| crystal | symmetry | case | method | result |
|---|---|---|---|---|
| AgZn6InTe8 | P-42m | - | r2SCAN+rVV10 | bulk modulus 50 GPa |
| Pb1 Se3 | P2₁/m | - | r2SCAN+rVV10 | shear modulus 11 GPa; Young's modulus 28 GPa |
| tetragonal WSi₂ | I4/mmm | copper interstitial defect | r2SCAN meta-GGA | binding energy of one added Cu atom -3.33 eV; volume that one added Cu atom takes up 16.5 Å³; change of the cell's net moment with one Cu atom added 0.00 μB |
| BiGa2Te3 | Immm | (001) surface | RPBE | surface energy 0.05 J/m² |
| O7 Sn2 Tb2 | Fd3̄m | - | r2SCAN meta-GGA | formation energy -2.86 eV per atom |
| TiW2O8 | C2/c | - | QSGW with the vertex | band gap by QSGW with the vertex 4.71 eV; least direct gap by QSGW with the vertex 4.71 eV |
| Br6 In2 Sn1 | R3 | - | HSE06+D3 | calculated least direct gap 2.60 eV; calculated band gap with spin-orbit coupling 2.55 eV; density 4.48 g/cm³; energy above competing phases 105 meV/atom |
| Co1 Fe8(210) surface | I4/mmm | - | r2SCAN meta-GGA | work function 4.24 eV |